Simulation summary

With r2SCAN+rVV10, we obtain for the Pd(111) surface carrying 15.3 adsorbed oxygen atoms per nm², with no termination before adsorption (A = 0.79 nm² per surface cell) (remark: a rebuilt layer, which a real surface needn't reach; from a provisional projection; its electronic state is in doubt; r2SCAN+rVV10's magnetism here may be an artefact) an ICOHP_avg(O–Pd) for introduced O bound to 4 Pd (the highest of them more than 0.6 Å above that O) of -2.70 eV and a mean ICOBI per O–Pd bond for added O coordinated to 4 Pd and lying more than 0.6 Å below at least one of them of 0.33.